Calculated properties

When a Ga atom (bonded to 4 O at 1.84 to 1.87 Å) (the highest in coupling of 3 such) in amorphous InGaZnO4 (sample 8, generated by quenching, no defect introduced) is calculated with HSE06 on r²SCAN geometries (remark: such values missed their lab check; a learned potential made the glass), the nuclear quadrupole coupling constant C_Q of ⁷¹Ga is 11.5 MHz.
When a Ga atom (bonded to 5 O; 3.91 Å from the defect) at an O vacancy holding two H (charge +2; as one H on metal and a hydroxyl; the missing O was bonded to 2 In, 1 Ga and 1 Zn; nearest metals Ga at 1.7 Å, In at 2.2 Å, Zn at 2.6 Å, In at 2.7 Å and Ga at 3.7 Å) in amorphous In-Ga-Zn-O (In:Ga:Zn = 1:3:2) is calculated with LAK on r²SCAN geometries (remark: such values missed their lab check; a learned potential made the glass), the nuclear quadrupole coupling constant C_Q of ⁷¹Ga is -12.6 MHz.
We ran HSE06 on r²SCAN geometries on a Ga atom (bonded to 4 O; 2.92 Å from the defect) at interstitial H (charge -1; as a hydroxyl; nearest metals In at 2.7 Å, In at 2.8 Å, In at 2.8 Å, Ga at 2.9 Å and Zn at 3.3 Å) in amorphous In-Ga-Zn-O (In:Ga:Zn = 3:1:2) (remark: such values missed their lab check; a learned potential made the glass; it may ionize in a larger cell; metals trap two of the electrons, and in HSE06 such forms are almost never as stable as charge +1) and found that its nuclear quadrupole coupling constant C_Q of ⁷¹Ga is 9.8 MHz.
When a Ga atom (bonded to 5 O at 1.88 to 2.00 Å) in amorphous Ga2O3 (defect-free, quenched sample 4) is calculated with r²SCAN with semicore states (remark: such values missed their lab check; a learned potential made the glass), the nuclear quadrupole coupling constant C_Q of ⁷¹Ga is 18.8 MHz.
We ran r²SCAN on a Ga atom (bonded to 5 O; 3.41 Å from the defect) at interstitial H (charge -1; as a hydroxyl; nearest metals Zn at 2.7 Å, Ga at 2.7 Å, Zn at 2.7 Å, In at 2.8 Å and In at 3.0 Å) in amorphous In-Ga-Zn-O (In:Ga:Zn = 4:2:3) (remark: such values missed their lab check; a learned potential made the glass; metals trap two of the electrons, and in HSE06 such forms are almost never as stable as charge +1; includes a lasting rearrangement of the glass) and found that its nuclear quadrupole coupling constant C_Q of ⁷¹Ga is 19.8 MHz and its ηQ is 0.45.
When a Ga atom (bonded to 5 O; 2.44 Å from the defect) at interstitial H (charge -1; as H on metal; nearest metals Zn at 1.6 Å, Ga at 2.2 Å, Ga at 2.4 Å, Ga at 2.9 Å and Ga at 3.0 Å) in amorphous Ga-Zn-O with Ga:Zn = 1:1 is calculated with HSE06 on r²SCAN geometries (remark: such values missed their lab check; a learned potential made the glass; usually not the lowest form at this charge), the nuclear quadrupole coupling constant C_Q of ⁷¹Ga is 22.1 MHz.
We ran HSE06 on r²SCAN geometries on a Ga atom (neighbours O at 1.80, 1.87 and 1.90 Å; H at 1.59 Å; nearest metal In at 3.03 Å; 1.59 Å from the defect) at an O vacancy holding one H (charge -1; as H on metal; the missing O was bonded to 2 In and 1 Ga; nearest metals Ga at 2.0 Å, In at 2.7 Å, In at 3.0 Å, In at 3.1 Å and In at 3.4 Å) in amorphous In-Ga-Zn-O (In:Ga:Zn = 10:1:1) (remark: such values missed their lab check; a learned potential made the glass; it may ionize in a larger cell; metals trap two of the electrons, and in HSE06 such forms are almost never as stable as charge +1; includes a lasting rearrangement of the glass) and found that its nuclear quadrupole coupling constant C_Q of ⁷¹Ga is -18.7 MHz and its ηQ is 0.43.
When a Ga atom (neighbours O at 1.80, 1.83, 1.86 and 2.10 Å; nearest metal In at 2.92 Å; 3.09 Å from the defect) at an O vacancy (charge +2; the missing O was bonded to 2 In and 1 Ga; nearest metals In at 2.5 Å, In at 2.6 Å, Ga at 2.9 Å, Ga at 3.1 Å and In at 3.5 Å) in amorphous In-Ga-O with In:Ga = 3:1 is calculated with LAK on r²SCAN geometries (remark: such values missed their lab check; a learned potential made the glass), the nuclear quadrupole coupling constant C_Q of ⁷¹Ga is 30.7 MHz and the ηQ is 0.51.